Simulation summary

ScZrCo2 in P4/mmm was studied in DFT-r2SCAN, where its intraband plasma frequency equals 4.44 eV, its square root of the mean-square Fermi velocity equals 5.58 ×10⁵ m/s, its ρλ equals 14.3 ×10⁻¹⁶ Ω m², its ωp,min equals 4.41 eV, its ωp,max equals 4.49 eV and its figure of merit ρλ along the optimal transport axis equals 14.3 ×10⁻¹⁶ Ω m².
monoclinic La₃Sc₂S₇ in Cm was studied in DFT-r2SCAN, where its intraband plasma frequency equals 1.95 eV, its square root of the mean-square Fermi velocity equals 5.05 ×10⁵ m/s, its ρλ equals 66.3 ×10⁻¹⁶ Ω m², its ωp,min equals 0.70 eV, its ωp,max equals 2.95 eV and its figure of merit ρλ along the optimal transport axis equals 30.3 ×10⁻¹⁶ Ω m².
Within DFT-r2SCAN, trigonal Ba₂Pd₄InSn in P3̄m1 is found to have an intraband plasma frequency of 4.75 eV, a square root of the mean-square Fermi velocity of 6.76 ×10⁵ m/s, a ρλ of 15.8 ×10⁻¹⁶ Ω m², an ωp,min of 1.05 eV, an ωp,max of 5.77 eV and a figure of merit ρλ along the optimal transport axis of 10.8 ×10⁻¹⁶ Ω m².
Within DFT-r2SCAN, EuHg in Pm-3m is found to have an intraband plasma frequency of 4.17 eV, a square root of the mean-square Fermi velocity of 5.33 ×10⁵ m/s and a ρλ of 16.1 ×10⁻¹⁶ Ω m².